Simulation summary

1. monoclinic hafnium(IV) oxide, Zr–Sc complex (Zr(Hf)–Sc(Hf)), charge +1, spin 1, about C1 symmetry, nucleus: O with 1 Sc at 2.16 Å and 2 Hf at 2.16 to 2.23 Å, with the most spin: r²SCAN on HSE06 geometries ¹⁷O quadrupole coupling constant -12.4 MHz, spin-up minus spin-down electron count in the atom's Voronoi cell 0.706 electrons
2. a-InGaZnO4 at a low density of 5.53 g/cm³, Ga atom (neighbours O at 1.85, 1.87, 1.91, 1.97 and 2.10 Å; nearest metal Zn at 2.71 Å; 2.73 Å from the defect) at interstitial H (charge +1; as a hydroxyl; nearest metals Zn at 2.4 Å, Ga at 2.7 Å, Zn at 2.8 Å, Ga at 2.8 Å and Zn at 2.9 Å): LAK on r²SCAN geometries (remark: such values missed their lab check; a learned potential made the glass; the sign means little, as η is near 1) gallium-71 quadrupolar coupling C_Q -14.5 MHz, quadrupolar asymmetry 0.95
3. glassy LaAlO3, one Kr atom, guest stationary in the most stable position of one cell, its centre 1.92 Å from the nearest atom of the empty glass, nearest guest–host pair Kr–O at 2.87 Å: r²SCAN+rVV10 (remark: a learned potential made the glass; bonds of the glass change) q_Bader(Kr) 0.00 e, maximum atomic displacement of the glass 1.76 Å, E_strain (glass) 0.93 eV, residual network strain energy once the penetrant is removed 0.73 eV
4. LiF (100), ligand transfer F* + Zn(C2H5)2 → C2H5* + ZnF(C2H5), which hands C2H5 to a top Li atom (originally bonded to 5 F), cell area 1.18 nm²: r²SCAN+rVV10 (remark: this method missed its lab check on barriers; no saddle was found) activation barrier relative to the adsorbed state 3.05 eV
5. substitutional C on an O site with added H near the amorphous Al2O3/amorphous InGaZnO4 interface, 6.9 Å deep in a-InGaZnO4, measured from interface 1: TASK (remark: one site in one model; shallow levels aren't counted; the passivant doesn't stay bonded at the defect; includes a wider rearrangement of the stack; its depth differs with its charge) stable defect charge from VBM to CBM of amorphous InGaZnO4 7 e
6. ZrSi2 (zirconium disilicide) (Cmcm), Ta diffusing by the vacancy mechanism, replacing Zr, paired with a vacancy on the Zr sublattice, axis lengths c < a < b: DFT (r2SCAN) (remark: not checked against measurements) binding energy of the solute–vacancy pair (positive values mean binding) 0.30 eV
7. gas-phase reaction Hf(CH3O)(MeCp)2(CH3) + cyclo[OSiH2OSiH2OSiH2] → Hf(OSiH2OSiH2OSiH2CH3)(CH3O)(MeCp)2, second reactant: a molecular model of a siloxane ring of three Si; surface modeled: silica: PBE0-D3(BJ)//ωB97X-D3(BJ) (remark: not checked against measurements) H(products) − H(reactants) at 298 K -108.0 kJ/mol
8. B–O bond cleavage in B(OH)2-OSi(OH)3 (a borosilicate glass cluster model) by HF2⁻ in aqueous solution, microsolvated by 6 extra waters, 1 mol/L etchant, associative route: ωB97M-V/C-PCM//B3LYP-D4 (remark: this method missed its lab check) complexation free energy at 25 °C (reactant complex minus separated reactants) -1.1 kJ/mol, ΔG_TS1 relative to the sum of the isolated reactants (B–F bond making, T = 25 °C) 37.4 kJ/mol, G_rel of the 1st intermediate (adduct, T = 25 °C, referenced to separated reactants) 8.7 kJ/mol, Gibbs free energy of the second intermediate (adduct) relative to the separated reactants at 25 °C 18.3 kJ/mol, Gibbs free energy change from the isolated reactants to transition state 3 (boron–oxygen bond scission) at 25 °C 27.7 kJ/mol, G_rel of the product complex (25 °C, reference: infinitely separated reactants) 11.3 kJ/mol
9. single adatom of Sb at a step of type A (square microfacet) on Ru(0001): DFT-PBEsol first-neighbour Ru distance at the step foot 2.72 Å, qB at the foot of the step 0.17 e, absolute Hirshfeld spin moment at the foot of the step 0.00 μB
10. gas-phase ion-pair formation e⁻ + MoO(NMe2)2 → MoO(NMe2)⁻ + NMe2⁺ (rearranged) + e⁻: r²SCAN-D4//ωB97X-D3(BJ) (remark: not checked against measurements) Eth (thermochemical, 0 K) 8.45 eV
11. cubic diamond (carbon), S–Al complex (S(C)–Al(C)), charge 0, spin 1/2, about Cs symmetry, nucleus: C with 4 C at 1.51 to 1.55 Å, 3.92 Å from the atom with the most spin, mean of 2 alike: r²SCAN on HSE06 geometries spin-up minus spin-down electron count in the atom's Voronoi cell 0.021 electrons
12. C at a subsurface interstitial site of the Ni/Si-terminated NiSi(010) surface, lattice setting b < a < c, 1.7 × 10¹⁴ C atoms/cm², most stable site at depth 2.15–4.3 Å: RPBE on rescaled rev-vdW-DF2 geometries (remark: the same calculation in rev-vdW-DF2 missed its lab check on pure metals; metastable, as a structure with a displaced host atom lies lower) absorption energy (C referenced to gas-phase CH4 − 2 H2, negative = exothermic) 4.04 eV, energy difference ΔE with respect to C at the surface adsorption site 1.96 eV